GAM run on monoclinic Sr4Pt (P2/m), cell parameters taken from Ba4Pt finished: electronic density of states near the Fermi level (within about 0.2 eV) = 0.775 states/eV per atom
r²SCAN+SOC run on tetragonal Hf3ZrSn2 (P-4m2), (001) in-plane biaxial strain of -1.5% finished: electronic density of states near the Fermi level (within about 0.2 eV) = 0.633 states/eV per atom, elastic strain energy = 5.186 meV per atom, average in-plane stress (tensile positive) = -2.479 GPa
GGA-PBEsol run on tetragonal Pd2InSn (P4/mmm), cell parameters taken from Pd2InAl finished: electronic density of states near the Fermi level (within about 0.2 eV) = 0.296 states/eV per atom, isotropically averaged Drude plasma energy = 6.956 eV, basal-plane Drude plasma energy ħω_p = 6.986 eV, (ρλ)_avg over directions = 10.34 10⁻¹⁶ Ω m², ab-plane ρ × λ = 10.04 10⁻¹⁶ Ω m², bulk resistivity × MFP, c direction = 10.99 10⁻¹⁶ Ω m²
HSE run on Cu3Au-type VIr3, pressure: 6 GPa finished: electronic density of states near the Fermi level (within about 0.2 eV) = 0.341 states/eV per atom, average Fermi velocity = 6.610 10⁵ m/s
HSE run on tetragonal Ba2CuAl7 (P-4m2) (remark: doubtful) finished: electronic density of states near the Fermi level (within about 0.2 eV) = 0.308 states/eV per atom
HSE run on hexagonal CaBi (P6_3/mmc), (0001) in-plane biaxial strain of -1.6% (remark: doubtful: the k-mesh, or the interpolation on it, may be too coarse) finished: electronic density of states near the Fermi level (within about 0.2 eV) = 0.116 states/eV per atom
r²SCAN-L run on tetragonal V2Pd (P4/nmm), pressure: 4 GPa finished: electronic density of states near the Fermi level (within about 0.2 eV) = 0.891 states/eV per atom
GGA-PBEsol run on rhombohedral Ir2CoAl4 (R-3m) finished: electronic density of states near the Fermi level (within about 0.2 eV) = 0.539 states/eV per atom, G_VRH = 75.58 GPa, Young's modulus E in the Hill approximation = 199.3 GPa, stiffness matrix element C11 = 305.5 GPa, stiffness matrix element C12 = 133.6 GPa, stiffness matrix element C13 = 124.1 GPa
PBEsol+SOC run on rhombohedral Ba2Au (R-3m) finished: electronic density of states near the Fermi level (within about 0.2 eV) = 0.927 states/eV per atom, average Fermi velocity = 3.635 10⁵ m/s
HSE12s run on orthorhombic Ti2Co2Cu (Immm) finished: electronic density of states near the Fermi level (within about 0.2 eV) = 0.426 states/eV per atom
AM05 run on rhombohedral ZnScS2 (R-3m) finished: electronic density of states near the Fermi level (within about 0.2 eV) = 0.555 states/eV per atom, average Fermi velocity = 3.150 10⁵ m/s
HSE run on tetragonal V2W (I4/mmm) finished: electronic density of states near the Fermi level (within about 0.2 eV) = 0.966 states/eV per atom, average Fermi velocity = 5.041 10⁵ m/s